Simulation summary

1. a-In-Zn-O (cation ratio In:Zn = 1:3), H atom (neighbours Zn at 1.68 Å (which has 3 O), Zn at 1.78 Å (3 O); nearest O at 2.66 and 2.71 Å; H at 1.98 Å) with the most spin in its sphere at an O vacancy holding two H (charge +1; as two H on metals; the missing O was bonded to 1 In and 3 Zn; nearest metals Zn at 1.9 Å, Zn at 2.1 Å, Zn at 2.2 Å, In at 2.4 Å and Zn at 3.0 Å): LAK on r²SCAN geometries (remark: a learned potential made the glass; the structure isn't a minimum in HSE06; this form is never the stable one in HSE06) isotropic part of the ¹H hyperfine tensor 446 MHz, principal value of A(¹H) with the smallest magnitude 445 MHz, ¹H HFCC (intermediate-magnitude principal component) 446 MHz, ¹H hyperfine coupling tensor principal component (largest in magnitude) 449 MHz
2. the aqueous cleavage of the Ge-H bond of GeH(SiH3)F-H (a cluster model of SiGe) by F⁻, 3 further explicit waters, etchant at 1 mol/L, associative path: DLPNO-CCSD(T)/CBS//B3LYP-D4 plus ωB97M-V/SMD solvation (remark: this method missed its lab check; the change with temperature is unreliable; ωB97M-V's barriers for Ge and SiGe are far above those from measured etch rates) log10(k_Eyring/s⁻¹) per bond at 80 °C with 1 mol/L etchant -13.0
3. InGaZnO4 (space group P2/m), Al on Ga's site next to Al on Zn's site, Ga and Zn ordered in rows, charge +1, atom: Al with 5 O at 1.79 to 2.22 Å, part of the defect: r²SCAN ΔSCF (remark: such values missed their lab check, which had only other elements) Al 2p core-level binding energy shift relative to substitutional Al on the Ga site in charge state 0 0.62 eV, Al 2p initial-state CLS vs. Al_Ga (q = 0) 0.58 eV, final-state screening term in ΔEB(Al 2p) relative to Al_Ga(q = 0) 0.04 eV
4. a shorted capacitor of tetragonal (P4mm) PbZr0.5Ti0.5O3 (001) between Ag(001) electrodes, 17 cation planes thick, ending in (Zr,Ti)O2, ordered alloy, fcc Ag strained to fit the film, abrupt single-domain model, planes counted from the interface that the polarization points away from: r²SCAN+rVV10 (remark: not checked against measurements) PDOS of cation plane 7 at the Fermi level 5.6e-07 per eV per cation, PDOS of cation plane 8 at the Fermi level 4e-08 per eV per cation, PDOS of cation plane 9 at the Fermi level 1.7e-07 per eV per cation, PDOS of cation plane 10 at the Fermi level 6.3e-08 per eV per cation, PDOS of cation plane 11 at the Fermi level 2.8e-06 per eV per cation, PDOS of cation plane 12 at the Fermi level 1.8e-06 per eV per cation
5. thermal ALD of WSi2 on Si-terminated tetragonal WSi2(112) from W(CH3)6, then Si2H6, doses: 10 Pa for 2 s then 100 Pa for 10 s, with 5 s purges: a mean-field microkinetic model on rev-vdW-DF2 (worse than guessing on published processes) (remark: this model missed its lab check; growth from the precursor alone may be false; the model has no sink for the precursor's carbon, so any that stays limits growth; saturation is unsure, as dense layers rebuild the surface; no growth of WSi2, with solid SiC favoured; that may be false, as this functional puts deposition too far uphill; not yet steady) net growth per cycle (GPC) of Si at 100 °C 0.00 atoms/nm², net growth per cycle (GPC) of W at 100 °C 0.00 atoms/nm²
6. amorphous SiO2 with 4.1 OH per nm², reaction O-H* + RuCp2 → O-Ru(C5H5)* + CpH (RuCp2 = bis(cyclopentadienyl)ruthenium) at a full inhibitor layer of acetic acid (bound by AcOH + OH* → C2H3O2* + H2O; 3.4 per nm²), 1.45 nm² cell: r²SCAN+rVV10 (remark: not checked against measurements; one patch of a glass that a learned potential made; the slab has a lower form) reaction energy from the separated reactants to the adsorbed products 1.79 eV
7. gaseous GeOF2, name: difluorooxogermanium: CCSD(T)//ωB97X-D3(BJ) (remark: not checked against measurements) adiabatic IP 11.58 eV, vertical electron affinity (VEA) 1.05 eV, electron affinity (adiabatic) 2.38 eV, negative-ion vertical detachment energy 3.54 eV
8. fluorinated β-Ga2O3(010), with 2.9 terminal F and 8.7 bridging F per nm², etch step HF(g) → F (on 1 Ga) + H (on 1 O) (HF splitting its H-F bond, starting over Ga and O), lateral cell size: 1.37 nm²: r²SCAN+rVV10 (remark: the surface is metastable, as it has a lower form) fluorine–hydrogen separation in the transition state for the bond that breaks 1.15 Å, transition-state imaginary frequency ν‡ (lower limit) 560 cm^-1
9. co-substituted Sc_Ga–O_N pair at the 180° (213̄0) DW in wurtzite-phase GaN, an IDB* broken by a kink at every 2.5 cells, which steps forward by shifting these kinks along, carrying one defect of charge +1 on every 87 Å² of wall, placed at (0.333, 0.667, 0) and (0.333, 0.667, -0.5) in the cell of the non-polar parent: r²SCAN+rVV10 (remark: not checked against measurements; uncorrected for its images' field, which can attract the wall) migration barrier for the domain-wall step through the defect, easier direction 0.689 eV, domain-wall step barrier through the defect, harder direction 0.861 eV, overall energy barrier for the domain wall to pass the defect, easier direction 1.287 eV, overall DW propagation barrier across the defect site (harder direction) 1.541 eV
10. coincidence interface of Cu(111) with Mo(110), CSL-type match of 10:8 surface cells, in-plane rotation 5.3°, Mo strain 0.3% and -1.7%: r2SCAN (remark: an idealized interface) lowest formation energy of an interfacial Cu vacancy (against bulk Cu) 0.99 eV, lowest formation energy of an interfacial Cu interstitial (against bulk Cu) 2.62 eV
11. V_N in an a-HfO₂ stack with TiN(111) electrodes on both sides and 5.2 excess O/nm², electrode side of interface 1, 1.1 Å from the interface, 6 Ti neighbours, 8.6×10¹³ /cm²: LAK (remark: one site in one model; includes a wider rearrangement of the stack; the oxide holds a little charge at the Fermi level; only its sign was checked against measurements) shift of the metal/oxide barrier for electrons (positive toward higher effective work function) -0.02 eV
12. S at the coincidence-lattice interface between Rh(111) and Si-terminated 3C-SiC(111), area per solute 0.75 nm², supercell with 4:3 surface cells, rotation angle 30°, in-plane strains in SiC of 0.7% and 0.7%: PBEsol (remark: not checked against measurements; an idealized interface, with no sites tried inside the SiC) E_seg at the most favorable segregation site, relative to a substitutional site in bulk Rh (negative if bound) -0.62 eV
13. wurtzite AlN with 8.33% B on the cation sublattice, (0001) epitaxial film, biaxial strain of 0%, alloy modelled by one Al₄₄B₄N₄₈ SQS, spatially uniform P reversal passing through hexagonal BN-like layers: LDA (remark: not checked against measurements) energy barrier for polarization reversal 385.6 meV per formula unit, energy of the switched state referenced to the as-built state, dopants staying on the same sites 0.0 meV per formula unit
14. fcc Cu Σ13 (431)[1̄11] symmetric tilt grain boundary containing Co, one solute per 0.98 nm² of boundary area: r2SCAN (remark: not checked against measurements) free surface segregation energy E_seg (bulk Cu substitutional reference, as-cleaved solute site, exothermic negative) 0.18 eV
15. the gas-phase reaction Al(CH3CH(CH3)O)(CH3)2 + Si(OH)(OSiH3)3 → Al(OSi(OSiH3)3)(CH3CH(CH3)O)(CH3) + CH4, second reactant: a molecular model of a lone silanol; surface modeled: silica: transition-state theory with Eckart tunneling on r²SCAN-D4//ωB97X-D3(BJ) (remark: not checked against measurements; overstated, as the saddle lies below the reactants) log10 k at 100 °C (high-pressure limit, k in cm³ molecule⁻¹ s⁻¹) -12.3, log10 k at 200 °C (high-pressure limit, k in cm³ molecule⁻¹ s⁻¹) -13.7, log10 k at 300 °C (high-pressure limit, k in cm³ molecule⁻¹ s⁻¹) -14.5, log10 k at 400 °C (high-pressure limit, k in cm³ molecule⁻¹ s⁻¹) -15.0
16. acetic acid adsorbed on hydroxylated monoclinic HfO2(-111), with 2.3 terminal OH, 2.3 bridging OH and 2.3 H2O per nm², coverage 0.76 per nm², intact: HSE06-D3//r²SCAN+rVV10 (remark: not checked against measurements; at best metastable, as a reacted form is lower in r2SCAN+rVV10) adsorbate binding energy Eb (more negative = stronger binding) -1.44 eV
17. Si(110)/SiO₂ interface, model 2, Si dangling bond (backed by three Si, a centre of the Pb family) near the interface, depth in Si = 2.2 Å, relative to interface 2: HSE06 (remark: one site in one model; this method failed its lab check) ε_vert(+1→0) − EV(Si) 0.59 eV, reorganisation energy released in charge state 0 after vertical charge transition from +1 0.36 eV, ε_vert(0→+1) − EV(Si) -0.14 eV, reorganisation energy released in charge state +1 after vertical charge transition from 0 0.36 eV, ΔQ = (Σ mi ΔR_i²)^½ between charge states +1 and 0 3.1 amu^½ Å
18. an isolated pair of neutral Li and Fe atoms, lowest electronic state found, relative to the separate atoms: scalar-relativistic PBE0 (remark: not checked against measurements) interaction energy at a separation of 0.07 Å 9739.0 eV, interaction energy at a separation of 0.1 Å 5734.1 eV, interaction energy at a separation of 0.125 Å 4027.3 eV, interaction energy at a separation of 0.15 Å 2968.4 eV, interaction energy at a separation of 0.2 Å 1744.2 eV, interaction energy at a separation of 0.25 Å 1085.7 eV
19. gas-phase reaction WCl5 + Si(OCH3)(OSiH3)3 → W(OSi(OSiH3)3)Cl4 + CH3Cl, second reactant: a molecular model of a methoxy group; surface modeled: silica: ωB97X-D3(BJ) 298 K reaction entropy at 1 bar -43.6 J/(mol K), change in zero-point energy on reaction -0.9 kJ/mol
20. an isolated pair of neutral S and Cu atoms, lowest electronic state found, relative to the separate atoms: scalar-relativistic LDA (remark: not checked against measurements) interaction energy at a separation of 1.1 Å 33.58 eV, interaction energy at a separation of 1.2 Å 19.78 eV, interaction energy at a separation of 1.3 Å 10.76 eV, interaction energy at a separation of 1.4 Å 4.846 eV, interaction energy at a separation of 1.5 Å 1.031 eV, interaction energy at a separation of 1.6 Å -1.349 eV
21. the gas-phase dissociative electron attachment e⁻ + SnMe3(acac) → SnMe2(acac)⁻ (rearranged) + CH3, acac: acetylacetonato: r²SCAN-D4//ωB97X-D3(BJ) (remark: not checked against measurements) reaction threshold energy from thermochemistry at 0 K 0.41 eV
22. interstitial Ca atom in normal-density a-SiO₂ generated by bond switching, in charge state +2, mean value across supercells: HSE06 on r²SCAN geometries (remark: not checked against measurements; the glass is a bond-switching model) barrier for 10 Å migration out of its deepest site 0.99 eV
23. the gas-phase dissociative ionization e⁻ + C2F3Cl → CF2CCl⁺ + F + 2 e⁻, parent molecule: chlorotrifluoroethylene: ωB97M-V//ωB97X-D3(BJ) (remark: a ground state's spin is unsure) reaction threshold energy from thermochemistry at 0 K 14.41 eV
24. wurtzite ZnO co-doped with Na (8.33% of cation sites) and Ga (8.33% of cation sites), zero stress, one Zn₄₀Na₄Ga₄O₄₈ special quasirandom structure (SQS): LDA (remark: not checked against measurements) squared thickness-mode coupling factor k_t² 9.5 %
25. shorted capacitor of wurtzite Al0.67Sc0.33N (0001) on Pt(111) and under Al(111), 8 cation planes thick, ordered alloy with zigzag chains of the rarer cation, fcc Pt and fcc Al strained to fit the film, abrupt single-domain model, polarized toward the top interface, planes counted from the interface that the polarization points away from: r²SCAN+rVV10 (remark: not checked against measurements) PDOS of cation plane 7 at the Fermi level 0.0054 per eV per cation, PDOS of cation plane 8 at the Fermi level 0.039 per eV per cation
26. 4H-SiC (space group P6₃mc, hexagonal), Be incorporated on the C sublattice, C(k) site, total magnetization 1 μ_B (q = -1) and 0 μ_B (q = -2): HSE06 (remark: the same atoms are lower as another defect; such barriers missed their lab check, and real ones can be far lower) Eb,n (classical, CC diagram, q = -1 before capture) 0.16 eV, ΔEb for e⁻ capture (Marcus), initial charge state -1 0.15 eV, Marcus barrier for hole capture in charge state -2 1.96 eV
27. wurtzite GaN with 8.33% Nd on the cation sublattice, zero stress, one Ga₄₄Nd₄N₄₈ special quasirandom structure (SQS): PBEsol (remark: not checked against measurements) lattice constant a 3.247 Å, cell length c 5.241 Å
28. isolated neutral Fe–Re atom pair, lowest electronic state found, head-on collision, vs. center-of-mass energy: scalar-relativistic MP2 (remark: not checked against measurements; lacks spin-orbit coupling, which matters here) r_min at 100 eV 1.048 Å
29. LuB4 (space group P4/mbm), r2SCAN structure: HSE06 + Boltzmann transport with a constant mean free path (remark: the same calculation in r2SCAN missed its lab check; so anisotropic that a polycrystal's value can lie far from the mean) normal Hall coefficient at 295 K (low field along a, negative for n-type conduction) -2.49 ×10⁻¹⁰ m³/C, ordinary part of the weak-field Hall coefficient at 295 K for H//c (RH < 0 if electron-like) -10.1 ×10⁻¹⁰ m³/C, direction-averaged ordinary low-field Hall coefficient RH at 295 K (negative for electrons) -5.03 ×10⁻¹⁰ m³/C
30. hydroxylated α-Al2O3(0001), with 15.3 bridging OH per nm², C atom (in CH3; bonded to 3 H, and to O of the surface) of reacted CH2 (turned into CH3 (with H from the slab, on O)), coverage 0.73 per nm²: HSE06 ΔSCF on r²SCAN+rVV10 geometries (remark: not checked against measurements; other products may be lower) C 1s binding energy shift relative to C bonded to 4 H in gas-phase CH₄ -0.54 eV
31. clean Ru(0001), reaction [C4H9S]* + AlMe3 → Me* + [C4H9S]AlMe2* (AlMe3 = trimethylaluminium) at a full inhibitor layer of butanethiol (bound by BuSH → C4H9S* + ½ H2; 5.7 per nm²), less one molecule per cell,, 1.57 nm² periodic slab model: optB88-vdW//r²SCAN+rVV10 (remark: not checked against measurements; the separated products may be too high) reaction energy to the fully separated products, referenced to the separated reactants 1.25 eV
32. a-In–Ga–Zn–O with cation ratio In:Ga:Zn = 5:1:3, O atom (of a hydroxyl; neighbours Zn at 2.09 Å (which has 4 O), Zn at 2.10 Å (4 O), In at 2.21 Å (5 O); H at 0.983 Å; 0.98 Å from the defect) at an O vacancy holding two H (charge +2; as one H on metal and a hydroxyl; the missing O was bonded to 3 In and 1 Ga; nearest metals Ga at 1.8 Å, In at 2.3 Å, In at 2.3 Å, In at 2.3 Å and In at 3.5 Å): r2SCAN (remark: not checked against measurements; a learned potential made the glass; without the cell's charged background, about 0.2 eV higher per unit of positive charge; with the core hole its sign may differ) initial-state ΔBE(O 1s) vs. the O mean in the defect-free film 0.95 eV, initial-state O 1s core-level binding energy shift relative to the same atom in the defect-free structure 1.14 eV